Simulation summary

At the r2SCAN level, orthorhombic ferric antimonate (FeSbO4) (space group F222, no. 22) (+0.8% biaxial strain in the (100) plane) shows a maximum first-shell bond length around antimony of 1.990 angstrom and an out-of-plane strain normal to (100) of -0.405 %.

At the PBE+U level, orthorhombic CsYV2O7 (space group Pmc21, no. 26) shows a V/N of 13.9 Å³ per atom.

At the PET-OMat-S (machine-learned potential) level, antiperovskite CdCNi3 shows a V/N of 11.5 Å³ per atom.

According to LDA, LaCr2B6 (space group Immm) has a N(E) within ~0.2 eV of EF of 0.454 states/eV per atom.

At the vdW-DF-cx level, ZrPtSe4 (space group P-3m1) (remark: doubtful: it includes the strain energy of another functional's geometry) shows a ΔEf of -0.85 eV/atom.

According to PBE, LaAgTi2O6 (space group P4/mmm) (+2.4% biaxial strain in the (001) plane) has a unit-cell parameter a of 3.985 angstrom, a cell length c of 7.755 angstrom, a mass per unit volume of 5.912 g cm⁻³, a mean nearest-neighbour distance of 2.116 angstrom, a d_min(Ag–first shell) of 2.818 angstrom and a maximum first-shell bond length around silver of 2.898 angstrom.

According to PBE, rhombohedral perovskite lanthanum orthochromite (+1.5% uniaxial strain along [0001]) has a magnetic moment per atom of 0.00 μ_B/atom.

At the r²SCAN+rVV10 level, rhombohedral Zn3GeO4 (space group R3m, no. 160) (+1% biaxial strain in the (0001) plane, other dimensions held) shows a computed energy gap of 0.50 eV.

According to r2SCAN, orthorhombic Nb2S5 (space group Pmmn, no. 59) has a bulk modulus B of 17 GPa.

At the AM05 level, W2Rh2C (space group R-3m) (-2.25% biaxial strain in the (0001) plane) shows a N(E) within ~0.2 eV of EF of 0.677 states/eV per atom.

At the optB88-vdW level, hexagonal YNbSe2Te2 (space group P-6m2, no. 187) (at 4 GPa) shows a N(E) within ~0.2 eV of EF of 0.939 states/eV per atom.

At the PBE level, hexagonal VSeTe (space group P-6m2, no. 187) shows a N(E) within ~0.2 eV of EF of 0.550 states/eV per atom, a spin polarisation near the Fermi level of -27.24 % and a max. atomic spin moment ms of 0.836 Bohr magnetons.